Calculated properties

compound & case & method & remark & result \\
\hline
low quartz (silicon(IV) oxide) & iridium replacing silicon, spin-polarized, total moment 1 μB at charge state +2 and 0 μB at charge state +1 & DD-r2SCAN & the carrier changes its orbital on the way; from an extrapolated curve; such barriers missed their lab check, and real ones can be far lower & classical thermal barrier for hole capture from the 1D configuration-coordinate model, starting charge state +1 0.00 eV \\
tetragonal germanium(IV) oxide & fluorine replacing oxygen, charge +1, atom: Ge with 5 O at 1.81 to 1.88 Å and 1 F at 2.02 Å, 2.0 Å from the defect & r2SCAN & - & ground-state partial charge on germanium from Bader analysis 2.59 e; change in Ge Bader charge relative to the perfect crystal 0.01 e \\
amorphous In-Ga-Zn-O (In:Ga:Zn = 3:2:1) & Ga atom (bonded to 5 O; 3.31 Å from the defect) at interstitial H (charge -1; as H on metal; nearest metals In at 1.9 Å, In at 1.9 Å, Zn at 2.7 Å, In at 3.2 Å and In at 3.3 Å) & r2SCAN & not checked against measurements; a learned potential made the glass; usually not the lowest form at this charge; without the cell's charged background, about 0.2 eV higher per unit of positive charge; with the core hole its sign may differ & initial-state Ga 1s binding energy relative to the average for gallium in the defect-free film -0.26 eV; initial-state chemical shift of the Ga 1s XPS binding energy from the same atom's defect-free value -0.24 eV \\
Ca-substituted wurtzite ZnS (16.7% cation-site substitution) & 0 GPa, Zn40Ca8S48 quasirandom supercell, single configuration, one polar domain & HSE06 & not checked against measurements & e31 -0.20 C m⁻²; e15 -0.13 C m⁻²; e31,f -0.51 C m⁻² \\